DFT-PBEsol predicts that Se substituting for Cl in Cs2NaFeCl6 (I4/mmm) (1 in 18) has a substitutional energy of 2.22 eV.
PET-MAD-S 1.6 (machine-learned potential) gives a N substitutional on C (site 3 of 4) in ZrTi5C6 (P4/mmm) (1/24 substitution) a substitutional energy of -2.73 eV.
DFT-PBEsol predicts that a Ni substitutional on Rh in La7Rh3 (P63mc) (1/12 substitution) (remark: doubtful) has a substitutional energy of 0.91 eV.
DFT-PBEsol predicts that a Si substitutional on Al (site 3 of 3) in GaAlAs2 (P3m1) (1/9 substitution) has a substitutional energy of 1.60 eV.
BLYP gives a Bi substitutional on Te (site 1 of 2) in CsLaTe2 (R3m) (1/14 substitution) (remark: doubtful: it includes the strain energy of another functional's geometry) a substitutional energy of 2.63 eV.
DFT (LDA) predicts that a Te substitutional on Se in Pd3Tl2Se2 (R-3m) (1/8 substitution) (remark: doubtful: it includes the strain energy of another functional's geometry) has a substitutional energy of 0.27 eV.
r²SCAN+SOC predicts that a Sb substitutional on Sn (next to 3 Ge and 1 Si) in Si2GeSn (P3m1) (1/12 substitution) (remark: doubtful) has a substitutional energy of 0.50 eV.
DFT-PBEsol gives a Sn substitutional on Ge in HfRh6Ge3P (P-6m2) (1/9 substitution) a substitutional energy of 0.88 eV.
PET-OMAD-S (machine-learned potential) gives an As substitutional on P in La8SbP3Te4 (R-3m) (1/6 substitution) a substitutional energy of 0.10 eV.
MACE-MPA-0 (machine-learned potential) gives a S substitutional on Te (site 1 of 3) in a sheet of Ta2Te3 (1/18 substitution) a substitutional energy of -0.87 eV.
MS0 gives Fe substituting for Mo in A15 Mo3Pt (Pm-3n) (1 in 24) (remark: doubtful: it includes the strain energy of another functional's geometry) a substitutional energy of 0.37 eV.
r²SCAN+rVV10 gives a Zn substitutional on Co (site 2 of 2) in Co3Ni (I4/mmm) (1/24 substitution) (remark: doubtful: it includes the strain energy of another functional's geometry) a substitutional energy of 0.16 eV.
DFT (r2SCAN) gives a Si substitutional on As (next to 6 Ti) in TiNbCAs (P-6m2) (1/8 substitution) a substitutional energy of 1.39 eV.
r²SCAN+SOC gives a Sb substitutional on Ti in FeB-type TiSi (1/16 substitution) (remark: doubtful: it includes the strain energy of another functional's geometry) a substitutional energy of 5.29 eV.
DFT (r2SCAN) gives Zn substituting for In in delafossite CuInO2 (R-3m) (1 in 7) a substitutional energy of 1.11 eV.
TM gives an Au substitutional on Al in CsCl-type RuAl (1/16 substitution) a substitutional energy of 2.69 eV.